We ran r2SCAN meta-GGA on a neutral O vacancy in spinel CdIn2O4 (space group Fd-3m) (O-rich) and found that its formation enthalpy is 4.00 eV.
We ran r2SCAN meta-GGA on Zr2Ru5Si3 (space group R-3m) and found that its bulk modulus is 242 GPa.
We ran r2SCAN+rVV10 on rhombohedral CaBi2Se4 (space group R-3m) and found that its magnetic moment per atom is 0.00 Bohr magnetons per atom.
When tetragonal Zr3SiO8 (space group I-42m) is calculated with r2SCAN meta-GGA (remark: without LO-TO splitting), the highest optical phonon frequency at Γ is 847 cm⁻¹.
When triclinic Sc23WSe24S24 (space group P1) is calculated with r2SCAN meta-GGA, the bulk modulus is 59 GPa.
When triclinic Ca16Zr15SnO48 (space group P-1) is calculated with r2SCAN0, the density is 4.74 g/cm3 and the E_compound − E_competing phases is 0 meV per atom.
We ran r2SCAN meta-GGA on the (10-13) surface of LaPd5 (space group P6/mmm) and found that its E_vac − E_F is 4.20 eV.
We ran r2SCAN meta-GGA on tetragonal Sc2GeSe (space group I41/amd) and found that its shear modulus G is 55 GPa and its Young's modulus E is 134 GPa.
When the (10-17) surface plane of rhombohedral CeTh3O8 (space group R-3m) is calculated with r2SCAN meta-GGA, the γ_surf is 1.09 J/m².
We ran r2SCAN+rVV10 on Cs2ZrTe3O12 (space group R-3m) (face: (0 0 1)) and found that its surface energy of the most stable (001) termination is 1.09 J/m².
We ran r2SCAN+rVV10 on monoclinic Sr3BiP (space group P21/c) and found that its volume is 34.8 A^3/atom.
We ran r2SCAN (on a learned potential's structures, which DFT didn't relax again where its forces were small, with any size correction from that potential's own relaxations) on orthorhombic CaZrO3 (space group Pnma) and found that its E_m (Cu_i, lowest-barrier path) is 0.484 eV.
We ran r2SCAN meta-GGA on CaCuSi3 (space group Cmmm) and found that its calculated band gap is 0.00 eV.
We ran r2SCAN+rVV10 on Bi5CuS8 (space group C2/m) and found that its shear modulus G is 22 GPa and its Young's modulus E is 58 GPa.
We ran r2SCAN meta-GGA on the (321) surface plane of cubic Fe7Rh (space group Im-3m) and found that its γ_surf is 2.58 J/m².
We ran r2SCAN+rVV10 on orthorhombic CuRuO4 (space group Pnc2) and found that its volume is 9.9 A^3/atom.
When In2SeS (space group P3m1) is calculated with r2SCAN+rVV10, the volume is 32.2 A^3/atom.
When a neutral V_N center in monoclinic SrWN3 (space group C2/m) (at the N-rich extreme) is calculated with r2SCAN meta-GGA, the formation enthalpy is 0.04 eV.
When a dilute Ga solute in Fe5Co4 (space group I4/mmm) is calculated with r2SCAN meta-GGA, the Ga solution enthalpy is -0.10 eV, the solution energy of Ga at the solubility limit is 0.20 eV and the change in supercell volume due to one Ga atom is 1.8 Å³.
When monoclinic Mg8Cd4Zn3SnS16 (space group Cm) (without spin polarization) is calculated with r2SCANh, the calculated band gap is 1.98 eV.
We ran HSE06 hybrid DFT on rhombohedral Pb2Mn3O8 (space group R-3m) and found that its calculated band gap is 2.73 eV.
When orthorhombic PrO(NO3) (space group Pcca) is calculated with r2SCAN+D4 (remark: 4f moments left out), the magnetic moment per atom is 0.00 Bohr magnetons per atom.
When monoclinic ordered K2Sn0.125Si0.875SeS2 (space group Cm) is calculated with HSE06 hybrid DFT, the calculated E_g (with SOC) is 3.29 eV.
We ran r2SCAN, against HSE06's band edges on Co on Cu's site in Cu2GeTeS2 (space group Imm2) and found that its donor ionisation energy (E_C − E_D) is 0.54 eV, its ionisation energy of the defect's deepest level with respect to the closer band edge is 0.46 eV, its defect luminescence band maximum is 0.43 eV and its defect capture barrier E_b (classical) is 0.40 eV.